First-principles data

Task: estimate the r2SCAN+rVV10 on rev-vdW-DF2 geometries result for an ordered monolayer of the silanetriol C12H25F3O3Si (O-H* + R-Si(OH)3 → O-Si(OH)2R* + H2O, R = 12,12,12-trifluorododecyl) on (0001) face of beta-Si3N4 covered with 6.0 OH and 6.0 NH per nm² (4 molecules per nm², 2 per cell) (remark: not checked against measurements; the silanes aren't cross-linked; the uncoated surface has a lower, rebuilt form).
Answer: reaction energy per molecule relative to the uncoated surface and gas-phase molecules (negative = favorable) -1.20 eV

Q: What does r2SCAN+rVV10 give for Zn-Hf co-doped h-BN-like GaN (16.7% Zn, 16.7% Hf of cation sites), constrained to be planar (clamped to the wurtzite phase's (0001) plane at +2% biaxial strain, one quasi-random Ga32Zn8Hf8N48 cell) (remark: not checked against measurements)?
A: The a-axis lattice parameter is 3.324 Å and the lattice constant c is 4.821 Å.

Task: estimate the r2SCAN+rVV10 result for polar orthorhombic Hf0.75Zr0.25O2 with Ti substituting for 3.12% of the cations (stress-free, one quasi-random Hf23Zr8TiO64 cell, single domain, axis 1 the long one and 3 along the polarization as counted from fluorite).
Answer: clamped-ion piezoelectric constant e33 0.64 C/m2, internal-strain term of e33 -2.19 C/m2 and clamped-ion component C33 of the elastic tensor 447 GPa

Q: What does detailed balance with unit sticking on r2SCAN+rVV10//rev-vdW-DF2 give for Al(CH3)3 adsorbed on Al-terminated Ni2Al3(10-11) (remark: the same calculation in rev-vdW-DF2 missed its lab check on binding energies; some starts fell apart, so it may be short-lived)?
A: The log10(k_des/s⁻¹) at 200 °C is 4.2, the log10(k_des/s⁻¹) at 300 °C is 6.5 and the log10(k_des/s⁻¹) at 400 °C is 8.1.

Q: What does TASK give for S on As's site with added H near the interface of Al2O3 on As-terminated In0.5Ga0.5As(001) (4.0 Å into the In0.5Ga0.5As from interface 1, the upper As-terminated (001) face of In0.5Ga0.5As against Al2O3) (remark: one site in one model; shallow levels aren't counted)?
A: The stable charge from the valence band maximum to the conduction band minimum of In0.5Ga0.5As is 0.00 e.

Q: What does rev-vdW-DF2 give for chd adsorbed on Rh(111) precovered with 1.9 (MeCp) per nm² (1.57 nm² cell, chd: 1,3-cyclohexadiene)?
A: The closest C(ads)–Rh(surf) contact is 2.12 Å and the maximum C–C bond distance in the adsorbate is 1.53 Å.

Q: What does r2SCAN+rVV10//rev-vdW-DF2 give for the reaction H2* + Br* → HBr* + H* on Si/Ti-terminated C54-TiSi2(131) (axes a < b < c) (remark: not checked against measurements)?
A: The reaction energy with each species adsorbed separately is 1.61 eV.

Q: What does DFT-r2SCAN give for an O atom (bonded to 4 In; 2.91 Å from the defect) at interstitial H (charge +1; as a hydroxyl; nearest metals Ga at 2.3 Å, In at 2.4 Å, Ga at 2.6 Å, In at 3.0 Å and In at 3.4 Å) in a-In-Ga-O (cation ratio In:Ga = 2:1) (remark: not checked against measurements; a learned potential made the glass; without the cell's charged background, about 0.2 eV higher per unit of positive charge; with the core hole its sign may differ)?
A: The O 1s XPS binding energy shift (initial-state approximation) referenced to the mean of all O sites in the defect-free film is -0.18 eV and the initial-state O 1s core-level binding energy shift relative to the same atom in the defect-free structure is 0.27 eV.

Q: What does PBEsol ΔSCF on r2SCAN+rVV10 geometries give for a Pt atom (in C8H13Pt; bonded to 7 C, and to Ge of the surface) of reacted Pt(MeCp)Me3 (split into C8H13Pt (on Ge) and CH3 (on Ge)) on bare Ge(100), with buckled dimers (p(2×2)) (coverage 0.78 per nm²) (remark: its lab check passed, but had no case like this; its calibration, in a metal, may not carry over; other products may be lower; less sure for a transition metal in a compound)?
A: The Pt 4f7/2 BE (vs. E_vac of the adsorbate-free surface, one-point calibration to experiment) is 77.69 eV.

Task: estimate the optB88-vdW//rev-vdW-DF2 result for the reaction CHCHC* → CHCC* + H* on Si-terminated ZrSi2(021) (axes c < a < b) (remark: not checked against measurements).
Answer: reaction energy with each species adsorbed separately 0.23 eV

Q: What does r2SCAN+rVV10 give for the band of the Zr-O stretch of OH bonded to Hf and Zr (mixed with the Hf-O stretch of O bonded to Hf and Zr; one mode per cell) at the reacting site after the step Zr-O-H* + Hf(NMe2)4 → Zr-O-Hf(NMe2)3* + HNMe2 (earlier: ZrCl4 binds at O-H and loses Cl as HCl, then H2O replaces the grafted group's Cl with OH, releasing HCl (three times)) on α-cristobalite SiO2(101) with 4.9 single silanols per nm² (1.6 nm² cell) (remark: the product may have lower forms)?
A: The average length of the stretching bonds is 2.060 Å and the Cartesian IFC between the bonded atoms in the bond direction is 11.6 eV/Å².

Q: What does HSE06 ΔSCF on r2SCAN+rVV10 geometries give for a C atom (bonded to 2 H, C and Al; one of 2 alike) of intact adsorbed AlEt3 on bare, unpassivated (001) surface of the monoclinic polymorph of HfO2 (coverage 0.95 per nm²) (remark: its lab check passed, but had no case like this; the surface is metastable, as it has a lower form; at best metastable, as a reacted form is lower)?
A: The C 1s BE (vs. E_vac of the adsorbate-free surface, one-point calibration to experiment) is 288.75 eV.

Q: What does DFT-r2SCAN give for Pt_Sn in tetragonal rutile SnO2 (remark: the spin is unsure; this charge state isn't settled)?
A: The local magnetic moment on the Pt atom in charge state +1, within its PAW sphere is 0.39 Bohr magnetons.

Q: What does HISS give for oxygen interstitial defect in a-Ga-Zn-O, Ga/Zn = 5/1 (Fermi level at the conduction band minimum, against ½O2) (remark: a learned potential made the glass; not checked against measurements, and a related check on crystals missed)?
A: The SD of E_form over sites (charge state 0) is 0.29 eV and the SD of E_form over sites (charge state -2) is 0.41 eV.

Task: estimate the r2SCAN ΔSCF on HSE06 geometries result for a Zn atom (bonded to 3 O at 1.82 to 1.99 Å; 2.8 Å from the defect's centre; 0.2 Å into the amorphous InGa3Zn2O8 from the interface) at an O vacancy (charge +2; 0.2 Å into the amorphous InGa3Zn2O8 from the interface) in a stack of amorphous Al2O3 on amorphous InGa3Zn2O8 (remark: atoms' shifts narrowly missed their lab check; one small model of the interface; includes a wider rearrangement of the stack).
Answer: Zn 2p BE shift vs. the same atom without the defect 1.31 eV

Q: What does DLPNO-CCSD(T)/CBS//B3LYP-D4 plus ωB97M-V/SMD solvation give for the solution-phase Si-Si bond oxidation of SiF3-SiH2OH (Si cluster model, oxidizer: H2O2, solvent: water) (3 further explicit waters, etchant at 1 mol/L, multistep oxidation) (remark: this method missed its lab check)?
A: The free energy of the pre-reaction complex with respect to the isolated reactants at 25 °C is 24.9 kJ/mol, the ΔG of TS1 for Si-O bond formation at 25 °C with respect to the separate reactants is 40.0 kJ/mol, the ΔG(INT1, adduct) at 25 °C relative to separated reactants is 38.8 kJ/mol, the Gibbs energy ΔG of the 2nd intermediate (addition complex) relative to the infinitely separated reactants at 25 °C is 36.3 kJ/mol, the Gibbs energy of the third transition state relative to the separated reactants (2 Si-O bonds form, Si-Si breaks, O-O breaks and H transfer, 25 °C) is 51.8 kJ/mol and the free energy of the product complex with respect to the isolated reactants at 25 °C is -562.3 kJ/mol.

Task: estimate the r2SCAN+rVV10//rev-vdW-DF2 result for the reaction H2* → 2 H* on Si-terminated Mo3Si(110) precovered with 17.7 H per nm² (1.35 nm² cell) (remark: the same calculation in rev-vdW-DF2 missed its lab check on clean surfaces' barriers; the layer rearranges into a higher form than its reference, and a lower one may exist; an adsorbed state may be short-lived; the search may have missed a lower arrangement of the layer).
Answer: reverse activation energy relative to the separately adsorbed products 0.30 eV

Task: estimate the DFT-r2SCAN result for an O atom (bonded to 3 Ga; 3.10 Å from the defect) at an O vacancy holding two H (charge +2; as one H on metal and a hydroxyl; the missing O was bonded to 1 In and 2 Ga; nearest metals Ga at 1.8 Å, In at 2.2 Å, Ga at 2.5 Å, Ga at 3.4 Å and Ga at 3.8 Å) in amorphous In-Ga-Zn-O (In:Ga:Zn = 2:3:1) (remark: not checked against measurements; a learned potential made the glass; without the cell's charged background, about 0.2 eV higher per unit of positive charge; with the core hole its sign may differ).
Answer: O 1s XPS binding energy shift (initial-state approximation) referenced to the mean of all O sites in the defect-free film -0.01 eV and initial-state O 1s core-level binding energy shift relative to the same atom in the defect-free structure 0.01 eV

Q: What does r2SCAN+rVV10 give for a single Mn atom adsorbed at an A-type, square-microfaceted step of Ru(0001) (remark: this method missed its lab check on barriers; the program warned about an electronic state; the slab's magnetism may be an artefact)?
A: The push-out barrier for step descent, from the upper edge is 0.842 eV and the ESB for descent by exchange (descent transition state relative to terrace transition state) is 0.942 eV.

Task: estimate the DFT-PBEsol result for the Σ7(321)[-111] symmetric tilt GB of CsCl-type NiAl with Ti replacing Al (1.09 solute atoms per nm²) (remark: not checked against measurements).
Answer: E_seg at the most stable site vs. the same site type in bulk NiAl (negative if bound) -0.28 eV

Q: What does DFT-r2SCAN give for cleavage fracture on a (100) plane decorated with Ta_Mo substitutional defects in cubic Mo [Im-3m, cubic] (2.52 Ta per nm² or 1 per 4 primitive cells of the plane, neutral cell, cut between atomic planes 1.58 Å apart, with Ta on the relaxed surface after cleaving) (remark: may be of another magnetic state; r2SCAN probably overstates the clean faces' magnetism)?
A: The Ta Bader charge is 0.35 e, the minimum Ta-Mo distance is 2.569 Å and the height of tantalum relative to the outermost substrate atom is 0.07 Å.

Task: estimate the r2SCAN+rVV10 result for Mn at the coincidence interface of Rh(111) with two sheets of graphene (one solute atom per 0.81 nm², matched at 13:16 surface cells, rotated by 13.9°, graphene strained by -1.6% and -1.6%) (remark: not checked against measurements; an idealized interface, with no sites tried inside the graphene; the host has moments that may be an artifact).
Answer: free-surface segregation energy from a substitutional site in bulk Rh (negative if bound) (solute on the graphene fracture surface) 3.94 eV

Task: estimate the r2SCAN on r2SCAN+rVV10 geometries result for one Xe atom in amorphous SiBCN with 8% H (modelled as Si28B24N54C8H10) (at one cell's lowest site, centred 2.68 Å from the nearest atom of the undisturbed glass, closest contact Xe to H 2.74 Å) (remark: not checked against measurements; the glass is a bond-switching model; bonds of the glass change; counted from a lower form of the glass).
Answer: incorporation energy E_inc (free-gas reference, negative means bound) 0.77 eV

Q: What does PBEsol on HSE06 geometries give for Tc_C in cubic diamond (C) (charge +1, spin 1, about Td symmetry, nucleus: C with 3 C at 1.51 Å and 1 Tc at 1.84 Å, 1.84 Å from the atom with the most spin, mean of 4 alike)?
A: The isotropic ¹³C hyperfine coupling constant is -10.1 MHz, the anisotropic ¹³C HFC A_aniso (A∥ = A_iso + 2A_aniso) is 0.07 MHz and the ∫(ρ↑ − ρ↓) dV over the atom's Voronoi cell is 0.031 electrons.

Task: estimate the DFT-r2SCAN result for a Ga atom (bonded to 4 O; 3.69 Å from the defect) at interstitial H (charge +1; as a hydroxyl; nearest metals Zn at 2.5 Å, Zn at 2.6 Å, Ga at 3.3 Å, Zn at 3.4 Å and In at 3.4 Å) in underdense amorphous InGaZnO4 of density 5.24 g/cm³ (remark: such values missed their lab check; a learned potential made the glass; includes a lasting rearrangement of the glass).
Answer: ⁷¹Ga quadrupole coupling constant (C_Q) -30.0 MHz and electric field gradient asymmetry parameter 0.48

Task: estimate the r2SCAN+rVV10 result for Al-doped wurtzite Zn0.67Mg0.33O with Al on 12.5% of cation sites and charge-compensating vacancies on 6.25% of cation sites (stress-free, one quasi-random Zn23Mg16Al6O48 cell, uniform polarization reversal through the layered hexagonal structure).
Answer: average volume per cation in the transition-state structure 22.09 Å³, c/a ratio at the saddle point 1.400 and calculated energy gap (at the transition state) 2.14 eV

Q: What does RPBE on r2SCAN geometries give for vacancy-mediated beryllium diffusion in hexagonal NbN [P-6m2, hexagonal] (on Nb's site, paired with a vacancy of Nb) (remark: the same calculation in r2SCAN missed its lab check)?
A: The activation energy of diffusion at a fixed vacancy concentration is 1.31 eV.

Q: What does r2SCAN molecular dynamics give for one impact of a neutral 50 eV Ar atom on silicon (111) terminated atop every surface silicon atom by hydrogen, with 5.2 hydrogen per nm² exchanged for fluorine (incident along the normal, aimed at a point 0.1 Å from the highest Si atom, on a line that passes 0.10 Å from H 1.5 Å above the top and 0.10 Å from Si at the top, slab at 0 K, depths below the host's highest atom, negative above it) (remark: one trajectory, not a mean)?
A: The projectile depth d(t = 0.8 fs) is -4.42 Å, the projectile depth d(t = 5 fs) is -3.78 Å, the projectile depth d(t = 9.2 fs) is -3.13 Å, the projectile depth d(t = 13.4 fs) is -2.49 Å, the projectile depth d(t = 16.7 fs) is -2.04 Å and the projectile depth d(t = 18.2 fs) is -1.85 Å.

Task: estimate the DD-PBE0 on HSE06 geometries result for B on N's site in BN [F-43m] (charge +1, spin 1/2, about Cs symmetry, nucleus: B with 3 B at 1.60 to 1.73 Å, part of the defect and with the most spin) (remark: the ground state is unsure; the sign means little, as η is near 1).
Answer: ¹¹B quadrupolar coupling constant C_Q -5.74 MHz

Q: What does DD-r2SCAN give for the F_i-H_i associate in bixbyite In2O3 [Ia-3, cubic] (net spin 1 μB at charge +1 and 0 μB at charge 0) (remark: from an extrapolated curve; such values missed their lab check)?
A: The relaxation energy in charge state +1, from the equilibrium geometry of charge state 0 is 0.83 eV and the Huang–Rhys factor in charge state +1, starting from the geometry of charge state 0 is 29.

Task: estimate the PBEsol (partly with r2SCAN force constants) + T-matrix and Boltzmann transport result for In_Zn in ZnTe (charge +1, no free-carrier scattering, 1e20 defects/cm³) (remark: the same calculation in r2SCAN missed its lab check on dopants that give free carriers; the defect's scattering is probably a little low; the change in the bonds probably reaches beyond the atoms calculated).
Answer: average phonon-defect scattering rate at 0.5 THz 0.034 ns⁻¹, average phonon-defect scattering rate at 1 THz 1.4 ns⁻¹, average phonon-defect scattering rate at 1.5 THz 26 ns⁻¹ and average phonon-defect scattering rate at 2 THz 12 ns⁻¹

Task: estimate the DFT-r2SCAN result for an O atom (bonded to 3 In; 2.98 Å from the defect) at an O vacancy (charge +2; the missing O was bonded to 3 In and 1 Zn; nearest metals Zn at 2.1 Å, In at 2.4 Å, In at 2.5 Å, In at 2.6 Å and In at 3.1 Å) in a-In-Zn-O (cation ratio In:Zn = 5:1) (remark: such values missed their lab check; a learned potential made the glass).
Answer: NQCC C_Q for ¹⁷O 5.55 MHz and electric field gradient asymmetry parameter 0.14